## YCuOSe [P4/nmm]
r2SCAN+D3(BJ)-ATM results
hole mass (harmonic mean over directions): 0.658 m_e

## Ti4RuAlN2 (11-20) [P-6m2, hexagonal], 7.3 Å film
optPBE-vdW results
remark: doubtful: it includes the strain energy of another functional's geometry
surface energy: 2.4 J/m2